First-principles data

r2SCAN with HSE06 band edges run on rhombohedral YOF, interstitial platinum atom, best-case growth conditions for incorporation, μ_Pt = 0 eV with the elemental standard state as zero (remark: a lower state may be missing; not checked against measurements) finished: formation energy with Fermi level at valence band top (charge +2) = -0.23 eV, formation energy with Fermi level at valence band top (charge +1) = 3.01 eV, formation energy with Fermi level at valence band top (charge 0) = 5.78 eV, formation energy with Fermi level in mid gap = 5.78 eV
r2SCAN+rVV10 with HSE06 band edges + a hydrogenic model with r2SCAN's band mass run on ordered In₀.₇₅Al₀.₂₅As (#215), interstitial silver atom, ordered alloy, at the chemical-potential limit that minimizes the defect formation energy, μ_Ag = 0 eV referenced to the element (remark: a lower state may be missing; not checked against measurements) finished: formation energy with Fermi level at valence band top (charge 0) = 1.69 eV
DFT-HSE06 run on BN (#216), bismuth substitutional on boron, chemical potentials referenced to the elemental phases (remark: not checked against measurements) finished: formation energy with Fermi level at valence band top (charge +2) = 11.57 eV
r2SCAN+rVV10 with HSE06 band edges run on ordered GeSe₀.₂₅S₀.₇₅ (#2), platinum substitutional on germanium, ordered alloy, 2i site with mixed 2 S / 1 Se coordination, mean neighbour distance 2.48 Å, growth regime giving the lowest formation energy, Pt and Ge chemical potentials of -1.48 and 0 eV referenced to the elemental phases (remark: the defect may not keep this charge in a larger cell; not checked against measurements) finished: formation energy with Fermi level at valence band top (charge +2) = 2.47 eV